{"compound": "low-density a-InGaZnO4 (ρ = 4.75 g/cm³)", "system": "O atom (bonded to 2 In and 2 Zn; 3.76 Å from the defect) at interstitial H (charge -1; as H on metal; nearest metals In at 1.9 Å, Zn at 1.9 Å, In at 2.3 Å, Ga at 3.1 Å and In at 3.3 Å)", "method": "r²SCAN", "remark": "not checked against measurements; a learned potential made the glass; usually not the lowest form at this charge; includes a lasting rearrangement of the glass; without the cell's charged background, about 0.2 eV higher per unit of positive charge; with the core hole its sign may differ", "initial-state ΔBE(O 1s) vs. the O mean in the defect-free film [eV]": 0.64, "initial-state O 1s core-level binding energy shift relative to the same atom in the defect-free structure [eV]": 0.12}
{"compound": "one Ga atom on a free-standing 1H-WSe2 monolayer with a top-bottom Se vacancy pair at the closest possible separation", "system": "at the highest point of the minimum-energy path through the sheet", "method": "r2SCAN+rVV10", "atom–sheet distance, measured from the sheet's mid-plane [Å]": 1.04, "Bader effective charge of Ga, positive for electron loss [e]": 0.05, "μ_Ga (Hirshfeld) [μB]": 0.10, "total spin magnetic moment [μB]": 1, "shortest Ga-W distance [Å]": 2.41, "ΔE_def(sheet) [eV]": 4.06}